First-principles data

1. Co on Se's site in free-standing monolayer 2H-WSe2: r2SCAN+rVV10 (remark: not checked against measurements) formation energy when neutral (from hcp Co and solid Se) 3.97 eV